Computed values

## In$_2$HgTe$_4$ (I-4, #82)
LDA results
calculated smallest direct gap: 0.468 eV
experiment: band gap = 0.86 eV (defect chalcopyrite (uncertain), 298 K)